First-principles data

At the r2SCAN meta-GGA level, a trigonal AgMgAlF₆(101̄0) slab (space group P3̄1c) (terminated by half a plane of Ag, with 2 F beneath, from the bulk band edges) shows an ionization energy of 5.9 eV.
According to r2SCAN with HSE06 band edges, a substitutional Al impurity at the Mg site (Al_Mg) in orthorhombic magnesium tantalate (space group Pbcn) (at the chemical potential limit most favorable to the defect) (remark: further charges may be stable) has an E_form at the VBM (q = +1) of -4.09 eV and an E_form at the VBM (q = 0) of 0.73 eV.
According to r2SCAN meta-GGA, a self-trapped hole polaron in antipolar orthorhombic zirconium dioxide has a self-trapping energy of 0.59 eV, a level position above the VBM of 1.63 eV, a structural distortion energy ΔE_dist of 1.04 eV and a hopping barrier of 0.07 eV.
According to r2SCAN with HSE06 band edges, a Na vacancy (V_Na) in antifluorite sodium sulphide (remark: further charges may be stable) has an unpaired electron count at charge 0 of 1 and an unpaired electron count at charge -1 of 0.00.
At the r2SCAN with HSE06 band edges level, a substitutional Al impurity at the Sn site (Al_Sn) in monoclinic Hf₃SnO₈ (space group P2) shows a luminescence band width at room temperature for capture of an electron by the defect with charge 0 of 0.73 eV.
According to r2SCAN meta-GGA, an orthorhombic Y₂ZnS₄(100) slab (space group Pnma) (Y-terminated, with 2 S beneath, from the bulk band edges) has an E_vac − E_CBM of 3.9 eV.
According to r2SCAN with HSE06 band edges, O vacancy in Ca4Nb2O9 (space group P21/c) (site 4e at 0.15 0.67 0.6, in the growth that favours it most) (remark: further charges may be stable; By its imaginary polar vibration the perfect crystal would distort at 0 K, and these numbers are for the undistorted form) has an E_form at the VBM (q = +2) of -6.14 eV and an E_form at the VBM (q = +1) of -2.35 eV.
According to r2SCAN with HSE06 band edges, an O vacancy (V_O) in tetragonal LaBiCu₂O₂Se₂ (space group P4mm) (at the chemical potential limit most favorable to the defect) (remark: further charges may be stable) has a formation energy (EF = Eg/2) of 1.90 eV.